formula  space group  system  method  remark  result
rutile stannic oxide  -  magnesium atom occupying a tin lattice site (Mg_Sn), charge -1, spin 1/2, about Cs symmetry, nucleus: Sn with 6 O at 2.06 to 2.07 Å, 4.82 Å from the atom with the most spin, mean of 2 alike  r2SCAN on HSE06 geometries  -  Voronoi spin population of the atom 0.000 electrons
3C-silicon carbide  -  selenium atom occupying a carbon lattice site (Se_C), q = +1, 1 unpaired spin  r2SCAN meta-GGA  -  Se off-site displacement Δr 0.00 Å
ZrO2  P42/nmc  vanadium (V, which isn't a vacancy) on Zr's site  r2SCAN with HSE06 band edges  a charge may not be stable; this method missed its lab check on levels  zero-phonon transition energy for hole capture by the q = 0 defect 3.00 eV; E_rel (h⁺ capture at q = 0) 1.08 eV; mean phonon energy of the q → q + 1 hole-capture transition with q = 0 68 meV; lower bound to the Huang-Rhys S factor for hole capture at a centre in charge state 0 15.9; crossing-point barrier for nonradiative multiphonon hole capture by the center in charge state 0 0.86 eV; emission linewidth at 300 K for hole capture by the 0 charge state 0.69 eV
CNH adsorbed on Si-terminated ZrSi2(021) (axes c < a < b)  -  -  optB88-vdW//rev-vdW-DF2  the same calculation in rev-vdW-DF2 missed its lab check  ΔE_f (vs. CH4(g), NH3(g), H2(g)) 1.73 eV
monoclinic HfO2(001) between Ti3AlC(001) electrodes  -  O atom (bonded to 2 Hf at 2.02 to 2.04 Å and 1 La at 2.45 Å; bonded to the added La; 4.9 Å into the monoclinic HfO2(001) from the electrode's outer plane) at La on Hf's site (2.8 Å into the monoclinic HfO2(001) from the electrode's outer plane) in a stack  LAK ΔSCF on r2SCAN geometries  atoms' shifts narrowly missed their lab check; one small model of the interface; the stack's own moments are left out  O 1s core-level shift relative to the same atom in the defect-free structure -0.35 eV
corundum (aluminum oxide)  -  copper atom occupying an aluminum lattice site (Cu_Al), charge 0, spin 1, about C3 symmetry, nucleus: Al with 6 O at 1.86 to 1.97 Å, 2.64 Å from the atom with the most spin  HSE06 hybrid DFT  -  ²⁷Al nuclear quadrupole coupling constant (NQCC) 2.42 MHz; η 0.00; Voronoi spin population of the atom -0.004 electrons; local s-channel spin population (PAW-sphere projection) -0.001 electrons; l = 1 component of the spin population in the atom's PAW sphere -0.002 electrons; atomic d spin population ρ_d (PAW sphere) -0.001 electrons
monolayer phosphorene (free-standing) containing H_P  -  -  dielectric-dependent range-separated hybrid r2SCAN  -  equilibrium charge state at midgap 0.00 e; upper end of the range of stable charges 0.00 e; most negative thermodynamically stable charge -1 e
isolated slab of 4 cation layers cleaved from bulk α-Ga2O3 (corundum, R-3c) along the (0001) plane  -  indices defined for lattice constants 5.0, 5.0, 13.4 Å, nothing adsorbed  r2SCAN+rVV10  not checked against measurements; the k-mesh can miss a band edge  mean IE of the two faces 7.15 eV; electron affinity χ (two-surface average) 3.57 eV; computed E_gap (counting any surface states) 3.58 eV
α-cristobalite SiO2(101) with 4.9 single silanols per nm²  -  surface O atom (bonded to H and Si, and to Ti of the adsorbate; 0.1 Å above the adsorbate-free surface's top heavy atom) beside intact adsorbed Ti(OEt)4, coverage 0.61 per nm²  r2SCAN ΔSCF on r2SCAN+rVV10 geometries  its lab check passed, but had no case like this  O 1s core-electron binding energy (CEBE) from the adsorbate-free substrate's vacuum level on a scale anchored to one measured line 538.55 eV; O 1s BE shift from the substrate signal 0.57 eV; initial-state part of BE(O 1s) − BE(substrate O 1s) 0.45 eV; ΔBE_final(O 1s) vs. substrate peak 0.12 eV
CoSi2  Fm-3m  free-standing 1.74 nm thick (111) film, 17 atomic layers, both faces Si-terminated and cut 1.53 Å above the next Si layer, 300 K, current along [1-21]  RPBE on rescaled r2SCAN geometries  not checked against measurements  ballistic conductance per unit width at E − E_F = -0.2 eV 17.9 G₀/nm; ballistic conductance per unit width at E − E_F = -0.1 eV 16.5 G₀/nm; ballistic conductance per unit width at E − E_F = +0.1 eV 16.0 G₀/nm; ballistic conductance per unit width at E − E_F = +0.2 eV 15.2 G₀/nm
single Mo adatom on the Ru_0.75Cr_0.25 top layer of Ru(0001)  -  -  GGA-PBEsol  the added element's arrangement is assumed  shortest adatom–Ru bond length at the global-minimum site 2.33 Å; height h at the preferred adsorption site, above the top atom of the clean surface 1.73 Å; Bader charge at the lowest-energy site 0.43 e; magnitude of the adatom's Hirshfeld magnetic moment (spin only) at the lowest-energy site 0.02 μB
gaseous CH2FCN  -  name: fluoroacetonitrile  binary-encounter-Bethe (BEB) theory on Hartree-Fock orbitals with an ωB97M-V threshold  its ionization threshold is unsure  peak electron-impact TICS 5.97 Å²
layer of Cl atoms adsorbed on Sc/Si-terminated ScSi(010) (lattice constants c < a < b)  -  slab area 1.16 × 10⁻¹⁴ cm² per cell  r2SCAN+rVV10//rev-vdW-DF2  not checked against measurements; the surface itself rearranges; the program warned about an electronic state  adlayer formation energy per adsorbate at 8.6/nm², with gas-phase Cl2 as the reference state -2.97 eV; adlayer formation energy per adsorbate at 10.3/nm², with gas-phase Cl2 as the reference state -2.74 eV
gas-phase dissociative ionization e⁻ + Y(MeCp)3 → Y(MeCp)2⁺ + MeCp + 2 e⁻  -  -  B2GP-PLYP-D3(BJ)//ωB97X-D3(BJ)  not checked against measurements  0 K thermochemical limit for the reaction 8.78 eV
interstitial H at the interface between SiO2 and Si0.75Ge0.25(001) strained to the Si lattice  -  6.8 Å into Si0.75Ge0.25 from interface 2, bonded to 1 Ge + 1 Si at charge +1 and to 1 Si at charge -1  HSE06 hybrid DFT  one site in one model; its depth differs with its charge; this method missed its lab check  ε(+1/-1) − E_VBM, Si0.75Ge0.25 0.47 eV; depth of the (+1/-1) level below the Si0.75Ge0.25 conduction band minimum 0.44 eV; +1/-1 trap level above the valence band edge of amorphous SiO2 4.89 eV; depth of the (+1/-1) defect level below the conduction band edge of amorphous SiO2 2.59 eV
RhAl  Pm-3m  C migration by the interstitial mechanism, at the highest saddle for diffusion in three dimensions, C next to 4 Al and 2 Rh  r2SCAN meta-GGA  rough, from a coarse k-mesh  relaxation volume ΔV_rel 12.1 Å³
clean cobalt (0001) surface  -  reaction [C2H5O]* + HfCl4 → Cl* + [C2H5O]HfCl3 at a full inhibitor layer of ethanol (bound by EtOH → C2H5O* + ½ H2; 5.4 per nm²), less one molecule per cell,, A = 1.47 nm², P = 10 Pa  transition-state theory on optB88-vdW//r2SCAN+rVV10  not checked against measurements; from a constrained structure, not a true saddle; other bonds change too; the reference layer relaxed to a lower form; the top may be a constrained point on the way into the layer; with estimated vibrations  log10 of the net rate per site in s⁻¹ at 150 °C, ignoring competing reactions 0.4; log10 of the net rate per site in s⁻¹ at 250 °C, ignoring competing reactions 0.5; log10 of the net rate per site in s⁻¹ at 350 °C, ignoring competing reactions 0.6
amorphous InGaZnO4 with 6.9 OH/nm²  -  reaction O-[C3H9Si]* + Hf(NMe2)4 → O-Hf(NMe2)3* + [C3H9Si]NMe2 (Hf(NMe2)4 = tetrakis(dimethylamido)hafnium) at a full inhibitor layer of (dimethylamino)trimethylsilane (bound by SiMe3(NMe2) + H* → SiC3H9* + C2H7N; 3.4 per nm²), less one molecule per cell,, 1.16 nm² of surface per supercell  rev-vdW-DF2//r2SCAN+rVV10  not checked against measurements; one patch of a glass that a learned potential made; the slab has a lower form  transition-state level, with the zero of energy at the separated reactants 1.84 eV; activation energy E_a referenced to the adsorbed state 2.53 eV; reaction energy before product desorption, relative to the separated reactants 1.26 eV; reaction energy between isolated reactants and isolated products -0.04 eV
gas-phase reaction cyclo[C(CH3)(SiCl3)CHCHCHCH] → cyclo[C(SiCl3)CHCHCHCH] + CH3  -  -  a collision-limit estimate on ωB97M-V//PBE0-D3(BJ) with Lindemann falloff  not checked against measurements  log₁₀ k_ub (s⁻¹), upper bound at T = 300 °C and p(N2) = 100 Pa -7.8
beta-silicon nitride  -  phosphorus-vacancy pair (P_N–V_N), in the energetically most favorable arrangement on its migration route  r2SCAN meta-GGA  a rival form or path lies close; not checked against measurements  relaxation volume in charge state +1 with the Fermi level at the valence band maximum 8.6 Å³; ΔV_rel (q = +1, E_F = E_C) 10.9 Å³
Σ31 (651)[-111] symmetric tilt grain boundary in fcc Rh  -  -  r2SCAN meta-GGA  -  minimum Rh-Rh distance 2.44 Å
W_i in amorphous Pd78Cu6Si16  -  relaxed from the largest voids, site-averaged  RPBE on r2SCAN geometries  not checked against measurements; a learned potential made the glass  E_sol (ref. bulk W) 1.07 eV; saddle-point energy of the lowest-barrier hop relative to bulk W 1.92 eV
diamond cubic Si  Fd-3m  interstitial vanadium (V, which isn't a vacancy), charge +2, spin 3/2, about Td symmetry, nucleus: V with 10 Si at 2.47 to 2.76 Å, part of the defect and with the most spin  PBEsol on HSE06 geometries  -  Voronoi spin population of the atom 1.684 electrons
germanium (space group Fd-3m) substitutionally doped with phosphorus to 3.4×10²⁰ atoms/cm³ (0.781 atomic percent)  -  periodically doped with neutral impurities, r2SCAN cell parameters from before doping, excluding SOC, CB edge read at the L point  r2SCAN meta-GGA  not checked against measurements; the Fermi level is uncertain; the sampled k-points may miss some valleys  E_F − E_C 0.294 eV